Computed values

crystal	system	method	remark	transition level above valence band of Si (0/-1) [eV]
H_i near the SiO₂/Si(001) interface in model 2	0.1 Å deep in the Si from interface 1, bonds to 2 Si at charge +1 vs. 1 Si at charge -1	HISS	one site in one model; a metastable level in HSE06; includes a wider rearrangement of the stack; its rebonding leaves an atom further out short of a bond; the same calculation in HSE06 missed its lab check	0.99